| compound | space group | method | result |
|---|---|---|---|
| ZnBa$_{2}$Si$_{2}$ | C2/m, no. 12 | DFT (r2SCAN) | elastic modulus c$_{46}$ -3.1 GPa |
| Zr$_{3}$Mn$_{2}$S$_{8}$ | C2/m, no. 12 | DFT (r2SCAN) | elastic modulus c$_{44}$ 33.7 GPa; elastic modulus c$_{55}$ 27.5 GPa; elastic modulus c$_{66}$ 15.9 GPa; elastic modulus c$_{15}$ 18.4 GPa; elastic modulus c$_{25}$ 1.8 GPa; elastic modulus c$_{35}$ 11.6 GPa |